{"compound": "bixbyite-structure Y₂O₃(111) surface hydroxylated with 3.1 bridge-bonded OH per nm²", "system": "reaction O-H* + Y(MeCp)3 → O-Y(MeCp)2* + MeCpH (first ligand exchange), cell cross-section 1.94 nm² parallel to the surface", "method": "ωB97M-V//r²SCAN+rVV10", "remark": "not checked against measurements", "adsorption energy before reaction (negative if bound) [eV]": -1.68, "E_rxn (separated products vs. separated reactants) [eV]": -0.12, "energy of reaction from isolated reactants to isolated products, at the best site identified [eV]": -0.98, "energy of reaction from isolated reactants to adsorbed products, before any product desorbs [eV]": -1.11, "desorption energy of the gaseous product [eV]": 1.00}
{"compound": "reconstructed variant of F-bearing amorphous SiO₂", "system": "one impact of a neutral 50 eV Ar atom, 30° off-normal incidence, trajectory 1.24 Å from O 2.6 Å beneath the top and 1.90 Å from Si 4.0 Å beneath the top, 0 K substrate, at the instant the projectile feels the largest force", "method": "r²SCAN molecular dynamics", "remark": "one trajectory, not a mean; a learned potential made the glass", "projectile force F_proj [eV/Å]": 21.9, "projectile distance to the closest oxygen atom [Å]": 1.69, "instantaneous projectile kinetic energy [eV]": 39.39}
{"compound": "ordered Mg₀.₅Zn₀.₅Se", "space_group": "P-4m2", "system": "tin substituting for magnesium (SnMg), alloy with ordered site occupancies", "method": "r²SCAN+rVV10 with HSE06 band edges", "ZPL of the conduction-band-to-defect transition (initial charge state +2) [eV]": 1.57, "relaxation energy for electron capture in charge state +2 [eV]": 0.54, "average vibrational quantum for electron capture by a centre of charge +2 [meV]": 24, "lower bound on the electron–phonon coupling strength (Huang–Rhys S) for electron capture at defect charge +2": 22.5, "configuration-coordinate crossing-point barrier for electron capture by the +2 charge state [eV]": 0.50, "photoluminescence linewidth at 300 K for recombination of a conduction-band electron with the defect in charge state +2 [eV]": 0.41}
{"compound": "vitreous Al₂O₃", "system": "one triplet O2 molecule, at the minimum-energy site of one simulation cell, centre 2.47 Å from the closest atom of the guest-free glass, closest contact O···Al = 2.40 Å", "method": "r²SCAN+rVV10", "remark": "not checked against measurements; a learned potential made the glass; the search can miss sites where the gas takes an electron or reacts", "ΔE_sol (free gas → dissolved state, negative if exothermic) [eV]": 1.02, "zero-point vibrational energy (ZPVE) correction to the solution energy [eV]": 0.06}